Calculated properties

crystal; symmetry; system; method; remark; surface energy per unit area [J/m^2]; measured
(001) LuGaO₃ surface; C2/m; t_film = 6.0 Å; DFT (r2SCAN); -; 1.5; -
(001) NaCl-type barium sulphide surface; -; t_film = 12.9 Å; DFT (r2SCAN); -; 0.4; -
Ga2Al2PN3; Fmm2; (110) surface, 9.5 Å film; DFT-PBE; -; 1.7; -
(110) Heusler Ni₂MnSn surface; -; t_film = 4.3 Å; DFT-PBE; -; 1.2; -
Rh; Fm-3m; (111) surface, 6.5 Å film; PW91; -; 2.0; -
(110) Fe₄Ni surface; I4/m; t_film = 8.9 Å; EAM (force field); -; 1.8; -
(100) ordered Ga₀.₅Al₀.₅ surface; Aem2; t_film = 13.7 Å; DFT-PBEsol; doubtful: it includes the strain energy of another functional's geometry; 0.8; -
rock-salt AgCl; Fm-3m; (001) surface, 16.3 Å film; PET-MAD-S 1.6 (machine-learned potential); -; 0.2; -
β-LiPb; Pm-3m; (110) surface, 12.4 Å film; DFT (r2SCAN); doubtful: it includes the strain energy of another functional's geometry; 0.4; -
(11-20) ordered In₀.₅Al₀.₅N surface; R3m; t_film = 8.3 Å; DFT-PBEsol; -; 1.6; -
(100) Ga₂AlNAs₂ surface; I-4m2; t_film = 3.8 Å; PBEsol+D3(BJ); doubtful: it includes the strain energy of another functional's geometry; 0.8; -
(100) HfTi₂ surface; C2/m; t_film = 7.3 Å; PET-MAD-S 1.6 (machine-learned potential); -; 1.9; -
(100) chromium tantalate surface; Cmmm; t_film = 13.0 Å; DFT-PBE; -; 1.4; -
(11-20) B4 magnesia surface; -; t_film = 5.0 Å; DFT-PBE; -; 1.3; MgO (Fm-3m): surface energy = 1.2 J/m² (experimental)
PdSe2; Pa-3; (100) surface, 9.3 Å film; DFT-PBEsol; -; 0.4; -
CsCl-type LiHg; Pm-3m; (110) surface, 4.6 Å film; DFT (LDA); -; 0.7; -
(100) Sc₂Ni₂In surface; P4/mbm; t_film = 3.5 Å; DFT-PBE; doubtful: it includes the strain energy of another functional's geometry; 1.4; -
(110) chalcopyrite copper gallium selenide surface; -; t_film = 5.9 Å; DFT-PBEsol; -; 0.4; -
(010) CoFe surface; P2₁/m; t_film = 7.9 Å; AM05; doubtful: it includes the strain energy of another functional's geometry; 2.9; -
(100) ordered Sn₀.₅Si₀.₅O₂ surface; Pmn2₁; t_film = 4.4 Å; PET-OMAD-S+D3(BJ) (machine-learned potential); -; 2.1; -
InGa2P2As; Cm; (010) surface, 6.0 Å film; SevenNet-l3i5 (machine-learned potential); -; 0.6; -
TaInS2; P-6m2; (11-20) surface, 10.0 Å film; PET-MAD-S 1.6 (machine-learned potential); -; 1.0; -
Pd2Si; P-62m; (10-10) surface, 16.8 Å film; DFT-PBE; doubtful: it includes the strain energy of another functional's geometry; 1.4; -
W2GeSi3; Amm2; (010) surface, 9.1 Å film; PET-OMat-S (machine-learned potential); -; 1.9; -
(11-20) AlVC₂ surface; R3m; t_film = 8.1 Å; DFT (LDA); doubtful: it includes the strain energy of another functional's geometry; 2.3; -
(010) ordered Sb₂Se₀.₅Te₂.₅ surface; C2/m; t_film = 6.3 Å; revPBE; doubtful: it includes the strain energy of another functional's geometry; 0.4; -
(100) copper gallium disulfide surface; Pmn2₁; t_film = 3.8 Å; PBE+D3; doubtful: it includes the strain energy of another functional's geometry; 0.5; -
(100) t-hafnium dioxide surface; -; t_film = 3.6 Å; DFT-PBE; doubtful: it includes the strain energy of another functional's geometry; 0.8; -
hexagonal InGaO3; P63/mmc; (10-10) surface, 11.5 Å film; DFT-PBEsol; -; 1.0; -
(010) tantalum(V) oxide surface; Pmmn; t_film = 6.6 Å; MACE-MPA-0 (machine-learned potential); doubtful; 0.7; -
IrPtSi2; Pmn21; (100) surface, 7.1 Å film; PET-OMat-S (machine-learned potential); -; 1.8; -
Mo2P2O; R-3m; (0001) surface, 6.2 Å film; PET-MAD-S 1.6 (machine-learned potential); -; 1.2; -